Calculated properties

r2SCAN with half a core hole run on amorphous 4:2:3 indium-gallium-zinc oxide, random O atom, defects: none (remark: such values missed their lab check; a learned potential made the glass) finished: site-averaged O K-edge NEXAFS centroid for the 3 atoms with a first coordination shell of 2 In and 2 Zn (528–548 eV window, 1 eV broadening, calibrated to the experimental peak position of ZnO) = 538.75 eV, site-averaged O K-edge NEXAFS centroid for the 5 atoms with a first coordination shell of 3 In and 1 Zn (528–548 eV window, 1 eV broadening, calibrated to the experimental peak position of ZnO) = 538.54 eV, site-averaged O K-edge NEXAFS centroid for the 7 atoms with a first coordination shell of 1 In and 2 Ga (528–548 eV window, 1 eV broadening, calibrated to the experimental peak position of ZnO) = 539.00 eV, 9-site mean of the normalised first moment M1/M0 of the O K-edge XAS for absorbers bonded to 1 In, 1 Ga and 1 Zn (528–548 eV integration window, 1 eV broadening, calibrated against the measured ZnO peak) = 538.78 eV
LAK with a full core hole on r2SCAN geometries run on amorphous In-Zn mixed oxide with a molar In-to-Zn ratio of 5:1, O atom (of those within 4 Å) whose 1s level changes most at an O vacancy (charge +2) (remark: such values missed their lab check; a learned potential made the glass; some sites aren't minima in HSE06; some sites include a lasting rearrangement of the glass) finished: site-averaged O K-edge NEXAFS centroid for the 4 atoms with a first coordination shell of 2 In and 1 Zn (528–548 eV window, 1 eV broadening, calibrated to the experimental peak position of ZnO) = 538.45 eV, O K-edge NEXAFS centroid position (528 to 548 eV, broadened by 1 eV, energy axis calibrated on the experimental ZnO peak, mean of the 7 absorbing sites with a first coordination shell of 3 In) = 538.09 eV, site-averaged O K-edge NEXAFS centroid for the 8 atoms with a first coordination shell of 3 In and 1 Zn (528–548 eV window, 1 eV broadening, calibrated to the experimental peak position of ZnO) = 538.11 eV, O K-edge NEXAFS centroid position (528 to 548 eV, broadened by 1 eV, energy axis calibrated on the experimental ZnO peak, mean of the 13 absorbing sites with a first coordination shell of 4 In) = 538.09 eV, ΔE_onset at the O K absorption edge (same atom, with defect minus without), mean over 34 sites = -0.27 eV, minimum signed shift among 34 sites of the O K-edge NEXAFS onset from that of the same atom in the defect-free cell = -1.29 eV
r2SCAN with a full core hole run on amorphous In-Ga mixed oxide with a molar In-to-Ga ratio of 1:5, O atom (of those within 4 Å) whose 1s level changes most at an O vacancy (charge 0) (remark: such values missed their lab check; a learned potential made the glass; some sites include a lasting rearrangement of the glass) finished: O K-edge NEXAFS centroid position (528 to 548 eV, broadened by 1 eV, energy axis calibrated on the experimental ZnO peak, mean of the 15 absorbing sites with a first coordination shell of 3 Ga) = 538.88 eV, site-averaged O K-edge NEXAFS centroid for the 11 atoms with a first coordination shell of 1 In and 2 Ga (528–548 eV window, 1 eV broadening, calibrated to the experimental peak position of ZnO) = 538.68 eV, ΔE_onset at the O K absorption edge (same atom, with defect minus without), mean over 32 sites = -0.39 eV, minimum signed shift among 32 sites of the O K-edge NEXAFS onset from that of the same atom in the defect-free cell = -1.32 eV, ΔE_onset (O K-edge XAS, same atom with defect minus without, max over 32 sites) = 0.46 eV, 1σ width of the distribution of O K-edge absorption onset shifts over 32 sites = 0.46 eV